Simulation summary

formula & space group & case & functional & result \\
\hline
NiSi2 & Fm-3m & randomly placed Ni vacancies, 12.1 per 100 lattice sites, or 36% of the Ni sites & GGA-PBEsol & RMS atomic displacement from lattice sites 0.13 angstrom; largest principal strain against the perfect crystal at equal volume (in any cell, uncertain by up to 2 points) 0.4 % \\
RhAl & Pm-3m, No. 221 & anti-site disordering, long-range order parameter 0.91, where 1 is ordered and 0 random & GGA-PBEsol & RMS atomic displacement from lattice sites 0.08 angstrom; largest principal strain against the perfect crystal at equal volume (in any cell, uncertain by up to 2 points) 0.4 % \\
Ni2Si & Pnma, No. 62 & randomly distributed O interstitials, 6.2 per 100 lattice sites & GGA-PBEsol & RMS atomic displacement from lattice sites 0.18 angstrom; largest principal strain against the perfect crystal at equal volume (in any cell, uncertain by up to 2 points) 2.1 %; average number of Si neighbors per interstitial atom 2; average number of Ni neighbors per interstitial atom 3.2 \\